Computed values

baddeleyite-type hafnium(IV) oxide, defect pair of a Si-on-Hf substitution and a W-on-Hf substitution, N↑ − N↓ equivalent to 1 μB at q = +1 and 2 μB at q = 0, higher-lying local minimum at q = 0 by r²SCAN (remark: such values missed their lab check) -> energy released on relaxing charge state +1 from the equilibrium geometry of charge state 0 to its own 0.89 eV, Huang–Rhys factor on the q = +1 potential energy surface, starting from the q = 0 structure 18, effective phonon energy at charge +1, +1/0 configuration coordinate 41 meV, energy released on relaxing charge state 0 from the equilibrium geometry of charge state +1 to its own 0.88 eV, Huang–Rhys factor on the q = 0 potential energy surface, starting from the q = +1 structure 18, effective phonon energy at charge 0, +1/0 configuration coordinate 40 meV
4H-SiC (space group P63mc), P on C's site next to interstitial H, on the quasi-cubic site of C, net spin 0 μB at charge +2 and 1 μB at charge +1, in a metastable form at charge +1 by HISS (remark: one charge is never the lowest (negative U); it has rearranged away from the named sites; the pair isn't bound at some charges; such values missed their lab check) -> energy released on relaxing charge state +2 from the equilibrium geometry of charge state +1 to its own 0.58 eV, Huang–Rhys factor on the q = +2 potential energy surface, starting from the q = +1 structure 10, effective phonon energy at charge +2, +2/+1 configuration coordinate 52 meV, effective phonon energy at charge +1, +2/+1 configuration coordinate 51 meV, 0 K emission peak width (FWHM) for capture of a VBM hole by the +1 charge state 0.43 eV
an O vacancy near the interface of amorphous La2O3 on amorphous SiO2, 5.8 Å into the amorphous La2O3 from interface 2, at a site bonded to 3 La by HSE (remark: one site in one model; this method missed its lab check) -> A_iso(139La) of the atom with the highest spin population, q = +1 334.5 MHz
gallium zinc oxide (amorphous, 2 Ga per 1 Zn), O atom (bonded to 3 Ga; 3.14 Å from the defect) at interstitial H (charge -1; as a hydroxyl; nearest metals Ga at 2.3 Å, Zn at 2.4 Å, Ga at 2.5 Å, Ga at 2.5 Å and Zn at 2.7 Å) by r²SCAN (remark: such values missed their lab check; a learned potential made the glass; metals trap two of the electrons; includes a lasting rearrangement of the glass) -> oxygen-17 quadrupolar coupling C_Q 5.43 MHz, quadrupolar asymmetry parameter η_Q 0.20
alpha-aluminum(III) oxide, defect pair of a Ca-on-Al substitution and a Si-on-Al substitution, charge +2, spin 1, about C1 symmetry, nucleus: Si with 6 O at 1.80 to 1.84 Å, part of the defect, 5.28 Å from the atom with the most spin by HSE (remark: the isotropic part lacks core polarization) -> Fermi-contact hyperfine coupling a for silicon-29 0.22 MHz, ²⁹Si anisotropic hyperfine parameter b (with A∥ = a + 2b) -0.09 MHz
short-circuited capacitor of tetragonal P4mm BaTiO3(001) with O-terminated IrO2(110) electrodes, 11 cation planes thick, ending in BaO, rutile IrO2 strained to fit the film, single domain, polarity named as it started, at the interface that the polarization points away from by r²SCAN+rVV10 (remark: not checked against measurements; the film didn't stay uniform, so its phase and any polarization are only the starting ones; an interface reacted) -> interlayer spacing between the last cation layer of the film and the first electrode layer 1.97 angstrom, intralayer buckling of the electrode's 1st layer 0.07 angstrom, areal Bader charge density of the nearer half of the electrode -0.84 e/nm², ⟨q_Bader⟩ of the film's outermost O atoms -1.10 e, largest outward offset of the film's O from its terminal cation layer 1.26 angstrom
AlCl2* → AlCl* + Cl* on the Al-terminated NiAl(100) surface by harmonic transition-state theory on RPBE//rev-vdW-DF2 -> log10(k_f/s⁻¹) at 200 °C 11.6, log10(k_f/s⁻¹) at 300 °C 11.8, log10(k_f/s⁻¹) at 400 °C 12.0, common logarithm of the rate constant of the back reaction in s⁻¹ per site, at 300 °C and unit coverages 6.0
Si(100)-(2×1), with one H on each dimer atom, etch step I(g) → I (on its neighbour Si), with the surface's Si-Si (the named bond) parted, and Si-H formed (the first reaction of I• near the Si-Si dimer bond of (*Si)2(*SiH)SiI), 1.18 nm² cell by HSE06-D3(BJ)//r²SCAN+rVV10 with a ωB97M-V cluster correction (remark: not checked against measurements; without the halogen atom's spin-orbit coupling) -> energy of reaction, separated reactants to product -0.56 eV